First-principles data

At the DFT-r2SCAN level, the (001) face of NaCO2 (P21/c) (20.8 Å thick film) shows a surface formation energy of 1.90 J/m^2.
According to DFT-PBE, the (100) face of Cs5Sr2BiSb2 (I4mm) (9.0 Å thick film) (remark: doubtful: the cells may differ in a second way, such as a distortion that only some of them made, so their differences needn't come from the stated change) has a surface formation energy of 0.24 J/m^2.
According to MACE-MPA-0 (machine-learned potential), the (010) surface of Cd4SeTe3 (Cm) (11.5 Å film) has a surface formation energy of 0.15 J/m^2.
According to PET-OMat-S (machine-learned potential), the (11-20) surface of CdZnSeTe (R3m) (6.3 Å film) has a surface formation energy of 0.17 J/m^2.
At the DFT-PBE level, the (10-10) surface of TiNbAlC (P-3m1) (13.3 Å film) (remark: doubtful: it includes the strain energy of another functional's geometry) shows a surface formation energy of 2.75 J/m^2.
According to PET-MAD-S 1.6 (machine-learned potential), the (10-10) face of ZrSiC2 (P63mc) (5.7 Å thick film) has a surface formation energy of 1.42 J/m^2.
According to DFT-PBEsol, the (001) face of calcium magnesium silicide (Pnma) (4.1 Å thick film) has a surface formation energy of 0.83 J/m^2.
At the AM05 level, the (010) surface of GaAl2PAs2 (Imm2) (6.0 Å film) (remark: doubtful: it includes the strain energy of another functional's geometry) shows a surface formation energy of 0.86 J/m^2.
According to MACE-MPA-0 (machine-learned potential), the (11-20) face of ordered PbS0.6Te0.4 (R-3m) (6.5 Å thick film) has a surface formation energy of 0.38 J/m^2.
According to DFT-PBE, the (001) surface of Mg4Zn3O7 (C2/m) (13.4 Å film) has a surface formation energy of 1.15 J/m^2.
According to DFT-PBEsol, the (100) face of Ni2TlS2 (I4/mmm) (5.6 Å thick film) has a surface formation energy of 0.55 J/m^2.
At the PET-MAD-S 1.6 (machine-learned potential) level, the (11-20) face of cadmium tin diarsenide (R-3m) (6.0 Å thick film) shows a surface formation energy of 0.61 J/m^2.
At the r²SCAN+rVV10 level, the (001) surface of ZrSi2 (Cmcm) (5.5 Å film) (remark: doubtful: it includes the strain energy of another functional's geometry) shows a surface formation energy of 1.89 J/m^2.
At the rSCAN level, the (110) face of gallium monoarsenide (22.4 Å thick film) (remark: doubtful: it includes the strain energy of another functional's geometry) shows a surface formation energy of 0.71 J/m^2. As measured, it has a surface energy of 0.86 J/m² (zinc-blende, (110) face).
According to DFT-PBE, the (0001) face of RuCo2 (P-3m1) (6.1 Å thick film) (remark: not the ground state; doubtful: it includes the strain energy of another functional's geometry) has a surface formation energy of 2.36 J/m^2.
At the rSCAN level, the (110) face of tetragonal lithium metaborate (8.9 Å thick film) (remark: doubtful: it includes the strain energy of another functional's geometry) shows a surface formation energy of 0.92 J/m^2.
At the DFT (LDA) level, the (001) face of rock salt scandium(III) nitride (6.8 Å thick film) shows a surface formation energy of 1.52 J/m^2.
At the DFT-PBE level, the (11-20) face of ferroelectric lithium metatantalate (5.1 Å thick film) (remark: doubtful: it includes the strain energy of another functional's geometry) shows a surface formation energy of 0.98 J/m^2.
According to DFT (LDA), the (11-20) surface of NaSnP (P63mc) (3.8 Å film) has a surface formation energy of 0.60 J/m^2.
At the DFT-PBE level, the (11-20) face of AuPdSn2 (P-3m1) (8.4 Å thick film) shows a surface formation energy of 0.78 J/m^2.
At the DFT-PBE level, the (100) face of WGeSi (I4mm) (4.9 Å thick film) shows a surface formation energy of 2.06 J/m^2.
At the DFT (LDA) level, the (100) surface of PtNiSi2 (Pmn21) (7.0 Å film) shows a surface formation energy of 1.96 J/m^2.
At the DFT-r2SCAN level, the (010) face of cadmium monoantimonide (Pbca) (4.1 Å thick film) shows a surface formation energy of 0.33 J/m^2.
At the SevenNet-0 (machine-learned potential) level, the (001) face of orthorhombic manganese monophosphide (Pnma) (11.7 Å thick film) shows a surface formation energy of 1.60 J/m^2.